Calculated properties

We ran r²SCAN on Mn_{Cd} in rhombohedral CdCN2 [R-3m] (1-in-13 replacement) and found that its energy of substitution is -1.09 eV.
We ran HSE06 on the (101) face of tetragonal K2OsO2Cl4 [I4/mmm] (16.3 Å thick film) and found that its calculated Eg^dir is 3.347 eV.
We ran PBEsol on F_{O} (site 1 of 2) in rhombohedral LaFeAl2O6 [R3] (4.17% F substitution) (remark: not the ground state) and found that its net spin magnetic moment per cell is 19 μ_B and its highest spin moment of any atom is 3.812 μ_B.
We ran SOGGA11 on W_{Pt} in rhombohedral PtSe2 [R-3m] (1-in-8 replacement) (remark: doubtful: it includes the strain energy of another functional's geometry) and found that its energy of substitution is 0.89 eV.
When the (110) face of orthorhombic Ga3N2P [Cmc21] (10.2 Å thick film) is calculated with r²SCAN, the ionisation energy is 5.96 eV.
When the (11-20) face of trigonal NaLiZnTe2 [P3m1] (11.0 Å thick film) is calculated with PBEsol, the E_vac − E_CBM is 3.22 eV.
When monoclinic Ti10NiSnSb4 [C2] is calculated with PBEsol, the electronic density of states near the Fermi level (within about 0.4 eV) is 1.043 states/eV per atom.
We ran PBEsol on the (100) face of tetragonal CaAl2Te4 [P4/nbm] (12.0 Å thick film) and found that its E_surf is 0.21 J/m².
We ran r²SCAN on Zn substituting for Ag in Mg2La3Ag [P4/mmm] (1 in 4) and found that its unit-cell edge length a is 3.926 Å, its lattice constant c is 11.71 Å, its mean distance between the dopant and its 8 nearest neighbours is 3.283 Å and its relative change in volume per atom is -0.220 %.
We ran MS0 on Sc_{Cu} (site 1 of 2) in kesterite Cu2ZnGeS4 [I-4] (1-in-8 replacement) (remark: doubtful: the moment doesn't fit the electron count, so bands are partly filled on this k-mesh) and found that its net spin magnetic moment per cell is 0.518 μ_B and its highest spin moment of any atom is 0.243 μ_B.
When Te substituting for Sb (next to 1 Ga and 3 In) in In6Ga2As5Sb3 [Pm] (1 in 6) is calculated with PET-OMAD-S (machine-learned potential), the energy of substitution is -0.44 eV.
When tetragonal Ti3VRu8Ni4 [I4/mmm] is calculated with PBEsol, the bulk modulus is 262 GPa.
When a (010)-oriented slab of GdSi (thickness t ≈ 8 Å) is calculated with HSE06, the calculated bandgap energy is 0.00 eV.
We ran r²SCAN on orthorhombic ScTe3 [Cmcm] and found that its electronic density of states near the Fermi level (within about 0.2 eV) is 0.219 states/eV per atom.
When orthorhombic TiNb2TaCo4Si4 [Pmm2] is calculated with PET-OMat-S (machine-learned potential), the Debye temperature ΘD from the average sound velocity is 400.4 K.
We ran HISS+SOC on a sheet of ZrS2I2 [C2/m] (2 layers) and found that its E_vac − E_CBM is 4.30 eV.
We ran rVV10 on neutral Se_{Pt} (site 1 of 3) in trigonal Sn2Pt3SSe9 [P3m1] (supercell size: 45 atoms) and found that its electronic density of states near the Fermi level (within about 0.4 eV) is 0.248 states/eV per atom.
We ran HSE06 on Ta_{V} in tetragonal K3VO8 [I-42m] (1-in-4 replacement) and found that its calculated gap between the highest occupied and lowest unoccupied levels is 3.097 eV.
We ran PBEsol on Mo_{Ti} (site 1 of 2) in tetragonal HfTi2VN4 [P4mm] (1-in-8 replacement) and found that its electronic density of states near the Fermi level (within about 0.4 eV) is 0.547 states/eV per atom.
When Se substituting for Sb (next to 3 Ga and 1 In) in InGa3PSb3 [Amm2] (1 in 12) is calculated with r²SCAN, the unit-cell edge length a is 4.312 Å, the lattice constant b is 8.534 Å, the lattice constant c is 12.16 Å, the mean distance between the dopant and its 4 nearest neighbours is 2.645 Å and the relative change in volume per atom is -0.076 %.
When tetragonal Lu2Cu2In [P4/mbm] is calculated with BEEF-vdW, the electronic density of states near the Fermi level (within about 0.2 eV) is 0.725 states/eV per atom.
We ran r2SCAN+SOC on the (010) surface of NbPtGe [Pnma] (5.9 Å film) and found that its E_surf is 1.99 J/m².
We ran r²SCAN on monoclinic Ba2SnSiS6 [C2] and found that its effective mass of electrons is 0.72 mₑ.
We ran HISS+SOC on the (100) face of orthorhombic CaSnO3 (5.7 Å thick film) and found that its calculated Eg^dir is 4.387 eV.